Compound, Space group, Case, Theory, Calculated band gap [eV]
Zr3TiSb4, P-6m2, P-6m2 order with 0% unlike pairs, hybrid DFT (HSE06), 0.00
UNi5Al2, "I4/mmm, no. 139", -, r2SCAN-L, 0.00